DFT results

Crystal; Space group; System; Functional; Remark; Result; experiment
Rb4CsSbTe; P4/mmm; -; r²SCAN+rVV10; -; mean atomic volume 46.3 Å³ per atom; -
Li4SnS4 (lithium orthothiostannate); Pnma; -; r²SCAN; -; ε_s 10.4; -
SnCl3; C2; -; HSE06; -; computed bandgap energy 2.82 eV; -
AlMo2TiC2 MAX phase; -; -; PBEsol; -; mean atomic volume 11.9 Å³ per atom; -
AgBaAsSe6; R3; -; r²SCAN+rVV10; -; computed bandgap energy 1.51 eV; -
CuGe2P3; Cc; -; HSE06; -; computed minimum direct band gap 1.13 eV; CuGe2P3 (E1, F-43m): optical gap 0.9 eV (powder, 300 K, diffuse reflection)
BeMgF4; Cmcm; -; r²SCAN+rVV10; -; mean atomic volume 10.3 Å³ per atom; -
Ac3O4Br; Cm; -; r²SCAN; without LO-TO splitting; maximum zone-center phonon frequency (no LO-TO splitting) 450 cm-1; -
CuSrGe; P63/mmc; -; r²SCAN, from the optical spectrum; -; intraband plasma frequency 4.70 eV; -
BaSrGe6; P-6m2; -; r²SCAN, from the optical spectrum; -; intraband plasma frequency 5.71 eV; -
Li2Pt2B; Pbam; -; PBEsol; -; ρ(300 K) 12.8 μΩ·cm; -
NaBrCl4; I4/mcm; -; r²SCAN; -; computed bandgap energy 2.17 eV; -
SrOsHgH6; F-43m; -; r²SCAN+rVV10; -; "density ρ 8.43 g/cm³; cohesive energy (E_coh) 3.02 eV per atom"; -
NbTl2KTe4; I-42m; -; HSE06; -; computed bandgap energy 1.80 eV; -
SrBaNCl; R3m; -; r²SCAN+rVV10; -; "min. optical phonon freq. 82 cm-1; maximum phonon frequency ω_max at Γ (with NAC) 444 cm-1; total hyperbolic bandwidth 278 cm-1"; -
PbGe2Br6; P-31m; -; r²SCAN+rVV10; -; mean atomic volume 31.6 Å³ per atom; -
InSe (indium monoselenide); C2/m; -; r²SCAN+rVV10; -; conduction-band effective mass 0.19 m0; InSe (phase not stated): electron mass 0.143 m_e
Zn2Ba; P6/mmm; -; r²SCAN+rVV10; -; "formation energy with respect to competing phases 39 meV per atom; total density of states (TDOS) at E_F 0.67 per eV per atom"; -
NbI2Cl3; P21; -; r²SCAN+rVV10; -; mean atomic volume 34.3 Å³ per atom; -
NbAlCa2O6; R-3; -; r²SCAN; -; net magnetization 0.00 Bohr magnetons per atom; -
InLuNa2O4; C2/m; -; the Bethe-Salpeter equation (on r²SCAN's bands); -; energy separation from S_1 to the first bright excitonic state 0.000 meV; -
BiTl2F5; Amm2; gap: HSE06, wavelength: 589, thickness: 500; r²SCAN+rVV10 with independent particles and HSE06's gap, at 589 nm; -; "index of refraction at λ = 589 nm (if hν is below the direct bandgap) 1.97; birefringence at 589 nm (if below the direct band gap) 0.181"; -
AlNi4La; Cmmm; -; r²SCAN; -; net magnetization 0.00 Bohr magnetons per atom; -
SnAuAs; P213; -; linear response in PBEsol; -; electron-phonon mass enhancement parameter λ 0.33; -